Calculations on tetragonal Hg₅S₄Se (I4̄m2) with DFT-LDA yield a mean atomic volume of 25.5 Å³ per atom.

With DFT-LDA, we obtain for trigonal NbW₃S₄Se₄ (P3m1) (remark: doubtful: it includes the strain energy of another functional's geometry) a formation enthalpy of -0.84 eV/atom.